First-principles data

compound, space group, method, result
TiFeRhSn, F-43m, DFT (r2SCAN), magnetic moment 0.00 Bohr magnetons per atom
LiNdGe, P-62m, DFT (r2SCAN), bulk modulus K 58 GPa